First-principles data

Q: What does ωB97M-V/SMD//B3LYP-D4 give for F⁻-induced Ge-Ge bond breaking in GeH(OH)2-GeH3 (a germanium cluster model) in water (associative pathway, 3 additional explicit waters, etchant concentration 1 mol/L) (remark: this method missed its lab check)?
A: The electronic energy of the third intermediate relative to the separated reactants (with the bond broken and a new group on the center) is 36.4 kJ/mol, the electronic energy of TS4 (H transfer) relative to the separated reactants is 55.5 kJ mol⁻¹ and the product complex (PC) electronic energy relative to infinitely separated reactants is -41.9 kJ mol⁻¹.